Calculated properties

r²SCAN+rVV10 gives cubic Sr₃NdGe₄O₁₂ (space group Ia-3) a theoretical density of 5.38 g/cm^3 and a ΔE vs. competing phases of 119 meV atom⁻¹. r2SCAN meta-GGA gives tetragonal CdPbP₈ (space group P4/nmm) a theoretical density of 4.00 g/cm^3 and a cohesive energy of 3.18 eV per atom. r²SCAN+rVV10 predicts that MoBe2C2 (space group P-3m1) has a theoretical density of 5.61 g/cm^3, a ΔE vs. competing phases of 142 meV atom⁻¹, a cohesive energy of 5.94 eV per atom and a density of states at the Fermi level of 0.18 per eV per atom. r²SCAN+rVV10 gives CaCuOI2 (space group P-3m1) a theoretical density of 4.90 g/cm^3, a ΔE vs. competing phases of 266 meV atom⁻¹ and a cohesive energy of 3.59 eV per atom.